Task: estimate the r2SCAN ΔSCF result for an O atom (of a hydroxyl; neighbours Zn at 2.04 Å (which has 4 O), In at 2.21 Å (6 O), In at 2.25 Å (6 O); H at 1.008 Å; 1.01 Å from the defect) at interstitial H (charge +1; as a hydroxyl; nearest metals In at 2.3 Å, Zn at 2.5 Å, In at 2.6 Å, In at 2.6 Å and In at 2.9 Å) in In-Zn-O in the amorphous phase (In:Zn at. ratio 1:1) (remark: a learned potential made the glass; without the cell's charged background, about 0.2 eV higher per unit of positive charge).
Answer: O 1s chemical shift in binding energy, referenced to the average of all O sites in the defect-free film 1.61 eV

Q: What does PBEsol ΔSCF on r2SCAN+rVV10 geometries give for an O atom (in C6H15O3Si; bonded to C and Si) of the adsorbed product of the step O-H* + Si(OEt)4 → O-Si(OEt)3* + EtOH on hydroxylated monoclinic HfO2(-111) surface (2.3 terminal OH/nm², 2.3 bridging OH/nm²) (surface coverage 0.76 nm⁻²) (remark: not checked against measurements; the product may have lower forms)?
A: The ΔEB(O 1s) relative to O bound to C and Si in gaseous Si(OC₂H₅)₄ is -1.14 eV.

Task: estimate the HSE06 ΔSCF on r2SCAN geometries result for an O atom (of a hydroxyl; neighbours Ga at 1.89 Å (which has 5 O), Ga at 1.94 Å (5 O); H at 0.987 Å; 0.99 Å from the defect) at an O vacancy holding two H (charge +2; as one H on metal and a hydroxyl; the missing O was bonded to 1 Ga and 3 Zn; nearest metals Ga at 1.7 Å, Zn at 2.1 Å, Zn at 2.2 Å, Zn at 2.7 Å and Ga at 3.0 Å) in a-In–Ga–Zn–O with cation ratio In:Ga:Zn = 1:3:2 (remark: a learned potential made the glass; includes a lasting rearrangement of the glass; without the cell's charged background, about 0.2 eV higher per unit of positive charge).
Answer: O 1s chemical shift in binding energy, referenced to the average of all O sites in the defect-free film 1.09 eV

Q: What does HSE06 ΔSCF on r2SCAN geometries give for the O atom (of those within 4 Å) whose 1s level changes most at an O vacancy (charge +2) in amorphous InGaZnO4 (cooled at 270 K/ps) (remark: not checked against measurements; a learned potential made the glass; without the cell's charged background, about 0.2 eV higher per unit of positive charge; some sites aren't minima in HSE06; some sites include a lasting rearrangement of the glass)?
A: The mean shift in O 1s core-electron binding energy (ΔCEBE) across 32 sites, measured from the oxygen average in the defect-free film is 0.62 eV, the XPS binding-energy shift of O 1s from the oxygen average in the defect-free film (lowest value among 32 sites) is -1.00 eV, the O 1s core-level shift (CLS) from the mean O 1s BE of the defect-free film, maximum across 32 sites is 1.47 eV, the mean O 1s binding-energy shift of the 4 sites coordinated by 2 In and 1 Ga, referenced to the mean for O in the defect-free film is 0.00 eV, the mean O 1s binding-energy shift of the 3 sites coordinated by 2 In and 2 Zn, referenced to the mean for O in the defect-free film is 0.32 eV and the mean O 1s binding-energy shift of the 6 sites coordinated by 1 In and 2 Ga, referenced to the mean for O in the defect-free film is 1.21 eV.

Q: What does RPBE ΔSCF on r2SCAN+rVV10 geometries give for an O atom (in OH; bonded to H, and to Si of the surface) of reacted acetic acid (split into C2H3O (on Ni and Si) and OH (on Si)) on bare NiSi(010), in the setting Pnma, whose b is the shortest axis (coverage 0.89 per nm²) (remark: not checked against measurements; the thin slab distorts; the surface is metastable, as it has a lower form; other products may be lower)?
A: The oxygen 1s binding energy plus the work function of the adsorbate-free surface, relative to the 1s binding energy of oxygen bonded to hydrogen and carbon in AcOH vapor is -4.15 eV.

Q: What does HSE06 ΔSCF on r2SCAN geometries give for an O atom (neighbours In at 2.04 Å (which has 5 O), In at 2.07 Å (5 O), In at 2.08 Å (5 O)) in amorphous In-Ga-Zn oxide (In:Ga:Zn = 3:1:2) (defect-free, quenched sample 3) (remark: not checked against measurements; a learned potential made the glass)?
A: The O 1s chemical shift in binding energy, referenced to the average of all O sites in the defect-free film is -0.43 eV.

Q: What does LAK ΔSCF on r2SCAN geometries give for an O atom (neighbours Ga at 1.94 Å (which has 5 O), In at 2.07 Å (5 O), In at 2.09 Å (5 O); 2.44 Å from the defect) at interstitial H (charge -1; as H on metal; nearest metals In at 1.8 Å, In at 2.3 Å, In at 2.4 Å, Zn at 2.7 Å and In at 3.4 Å) in a-In–Ga–Zn–O with cation ratio In:Ga:Zn = 5:1:3 (remark: not checked against measurements; a learned potential made the glass; usually not the lowest form at this charge; includes a lasting rearrangement of the glass; without the cell's charged background, about 0.2 eV higher per unit of positive charge)?
A: The O 1s chemical shift in binding energy, referenced to the average of all O sites in the defect-free film is -0.84 eV.

Q: What does r2SCAN ΔSCF give for Cd on In's site in bixbyite In2O3 (Ia-3) (charge -1, on the In site with 6 O at 2.13 to 2.23 Å, atom: O with 3 In at 2.11 to 2.17 Å and 1 Cd at 2.35 Å, 2.3 Å from the defect) (remark: such values missed their lab check)?
A: The change in oxygen 1s binding energy from its perfect-crystal value is -0.66 eV, the initial-state contribution to the O 1s core-level shift relative to the perfect crystal is -0.64 eV and the final-state term of the O 1s CLS (referenced to the defect-free bulk) is -0.02 eV.